Simulation summary

Calculations on an O atom (bonded to 3 In and 1 Zn; 3.39 Å from the defect) at interstitial H (charge -1; as H on metal; nearest metals Zn at 1.7 Å, In at 1.9 Å, In at 2.7 Å, In at 3.1 Å and In at 3.2 Å) in amorphous InZnO_x (In/Zn = 2/1) with r²SCAN (remark: such values missed their lab check; a learned potential made the glass; usually not the lowest form at this charge; the sign means little, as η is near 1) yield a quadrupole coupling C_Q of ¹⁷O of 2.06 MHz and a field-gradient asymmetry η of 1.
With LAK on r2SCAN geometries, we obtain for an O atom (bonded to 3 In and 1 Zn; to 2 In and 1 Zn without the defect; 1.91 Å from the defect) at an O vacancy with one H 3.6 Å away (charge -1; as H on metal; the missing O was bonded to 2 In and 1 Zn; the metals nearest to the vacant site are In at 1.6 Å, In at 2.1 Å, In at 2.2 Å, Zn at 2.6 Å and Zn at 3.1 Å) in non-crystalline In–Ga–Zn oxide with [In]:[Ga]:[Zn] = 3:1:1 (remark: such values missed their lab check; a learned potential made the glass; it may ionize in a larger cell; metals trap two of the electrons, and in HSE06 such forms are almost never as stable as charge +1) a quadrupole coupling C_Q of ¹⁷O of 3.50 MHz.
Calculations on an O atom (bonded to 1 In and 2 Ga; to 1 In and 3 Ga without the defect; 2.46 Å from the defect) at an O vacancy (charge +2; the missing O was bonded to 1 In and 2 Ga; nearest metals Ga at 2.5 Å, In at 2.7 Å, In at 3.4 Å, Ga at 3.6 Å and Ga at 3.7 Å) in amorphous In-Ga oxide (In:Ga = 1:5) with HSE06 on r2SCAN geometries (remark: such values missed their lab check; a learned potential made the glass; includes a lasting rearrangement of the glass) yield a quadrupole coupling C_Q of ¹⁷O of 5.26 MHz.
With LAK on r2SCAN geometries, we obtain for an O atom (bonded to 1 In, 2 Ga and 1 Zn; to 2 Ga and 1 Zn without the defect; 3.25 Å from the defect) at an O vacancy (charge +2; the missing O was bonded to 2 In, 1 Ga and 1 Zn; nearest metals In at 2.3 Å, In at 2.6 Å, Zn at 2.7 Å, Ga at 2.7 Å and In at 3.4 Å) in non-crystalline In–Ga–Zn oxide with [In]:[Ga]:[Zn] = 2:3:1 (remark: such values missed their lab check; a learned potential made the glass) a quadrupole coupling C_Q of ¹⁷O of -2.54 MHz.
Calculations on an O atom (bonded to 1 In, 1 Ga and 2 Zn; 3.64 Å from the defect) at an O vacancy holding one H (charge +1; as H on metal; the missing O was bonded to 3 In and 1 Zn; nearest metals Zn at 1.9 Å, In at 2.1 Å, In at 2.2 Å, In at 2.8 Å and Zn at 3.0 Å) in non-crystalline In–Ga–Zn oxide with [In]:[Ga]:[Zn] = 5:1:3 with HSE06 on r2SCAN geometries (remark: such values missed their lab check; a learned potential made the glass) yield a quadrupole coupling C_Q of ¹⁷O of 2.33 MHz.
Calculations on an O atom (bonded to 4 Ga at 1.86 to 2.27 Å) in non-crystalline In–Ga–Zn oxide with [In]:[Ga]:[Zn] = 1:4:1 (no defects, quench #4) with HSE06 on r2SCAN geometries (remark: such values missed their lab check; a learned potential made the glass) yield a quadrupole coupling C_Q of ¹⁷O of -3.60 MHz.
Calculations on an O atom (of a hydroxyl; neighbours Ga at 1.90 Å (which has 4 O), Ga at 1.94 Å (4 O); H at 0.979 Å; 0.98 Å from the defect) at interstitial H (charge +1; as a hydroxyl; nearest metals Ga at 2.4 Å, Ga at 2.4 Å, Ga at 3.0 Å, Ga at 3.1 Å and In at 3.4 Å) in amorphous InGaO_x (In/Ga = 1/2) with LAK on r2SCAN geometries (remark: such values missed their lab check; a learned potential made the glass) yield a quadrupole coupling C_Q of ¹⁷O of 7.94 MHz and a field-gradient asymmetry η of 0.58.
With r²SCAN, we obtain for an O atom (bonded to 3 Ga; 3.01 Å from the defect) (the higher in coupling of 2 such) at an O vacancy holding one H (charge -1; as H on metal; the missing O was bonded to 3 Ga; nearest metals Ga at 1.7 Å, Ga at 1.7 Å, Ga at 2.0 Å, Ga at 3.3 Å and Ga at 3.3 Å) in am-Ga2O3 (remark: such values missed their lab check; a learned potential made the glass; metals trap two of the electrons) a quadrupole coupling C_Q of ¹⁷O of 6.27 MHz and a field-gradient asymmetry η of 0.24.
With r²SCAN, we obtain for an O atom (bonded to 2 Ga and 1 Zn at 1.82 to 1.94 Å) in amorphous GaZnO_x (Ga/Zn = 1/1) (no defects, quench #8) (remark: such values missed their lab check; a learned potential made the glass) a quadrupole coupling C_Q of ¹⁷O of 5.54 MHz and a field-gradient asymmetry η of 0.83.
With HSE06 on r2SCAN geometries, we obtain for an O atom (bonded to 2 Ga and 1 Zn; 2.73 Å from the defect) at interstitial H (charge -1; as H on metal; nearest metals Ga at 1.5 Å, Ga at 2.7 Å, Ga at 2.8 Å, Ga at 3.2 Å and Zn at 3.3 Å) in low-density non-crystalline InGaZnO4 (mass density 5.53 g/cm³) (remark: such values missed their lab check; a learned potential made the glass; usually not the lowest form at this charge; includes a lasting rearrangement of the glass) a quadrupole coupling C_Q of ¹⁷O of 4.38 MHz.
With LAK on r2SCAN geometries, we obtain for an O atom (bonded to 4 In; 3.04 Å from the defect) at an O vacancy (charge 0; the missing O was bonded to 2 In and 1 Ga; nearest metals Ga at 1.6 Å, In at 1.9 Å, In at 2.6 Å, Ga at 3.1 Å and In at 3.6 Å) in amorphous InGaO_x (In/Ga = 2/1) (remark: such values missed their lab check; a learned potential made the glass) a quadrupole coupling C_Q of ¹⁷O of 2.02 MHz.
With HSE06 on r2SCAN geometries, we obtain for an O atom (bonded to 1 Ga and 3 Zn at 1.89 to 2.11 Å) in amorphous GaZnO_x (Ga/Zn = 1/5) (no defects, quench #3) (remark: such values missed their lab check; a learned potential made the glass) a quadrupole coupling C_Q of ¹⁷O of -2.93 MHz.
Calculations on an O atom (bonded to 1 In, 1 Ga and 1 Zn; 2.66 Å from the defect) at interstitial H (charge -1; as H on metal; nearest metals Zn at 1.7 Å, Zn at 1.8 Å, Zn at 1.9 Å, Ga at 3.5 Å and In at 3.5 Å) in non-crystalline In–Ga–Zn oxide with [In]:[Ga]:[Zn] = 2:1:3 with r²SCAN (remark: such values missed their lab check; a learned potential made the glass; usually not the lowest form at this charge; includes a lasting rearrangement of the glass) yield a quadrupole coupling C_Q of ¹⁷O of 4.97 MHz and a field-gradient asymmetry η of 0.12.
With HSE06 on r2SCAN geometries, we obtain for an O atom (bonded to 4 In at 2.09 to 2.23 Å) in amorphous In2O3 (defect-free, quenched sample 7) (remark: such values missed their lab check; a learned potential made the glass) a quadrupole coupling C_Q of ¹⁷O of -2.65 MHz.
Calculations on an O atom (bonded to 3 In and 1 Ga at 1.86 to 2.60 Å) in non-crystalline In–Ga–Zn oxide with [In]:[Ga]:[Zn] = 3:2:1 (no defects, quench #8) with r²SCAN (remark: such values missed their lab check; a learned potential made the glass) yield a quadrupole coupling C_Q of ¹⁷O of -3.76 MHz and a field-gradient asymmetry η of 0.61.
With r²SCAN, we obtain for an O atom (bonded to 3 Ga; 2.84 Å from the defect) at interstitial H (charge +1; as a hydroxyl; nearest metals Ga at 2.4 Å, Ga at 2.5 Å, Ga at 2.9 Å, Ga at 3.1 Å and Zn at 3.3 Å) in amorphous GaZnO_x (Ga/Zn = 5/1) (remark: such values missed their lab check; a learned potential made the glass) a quadrupole coupling C_Q of ¹⁷O of 5.59 MHz and a field-gradient asymmetry η of 0.25.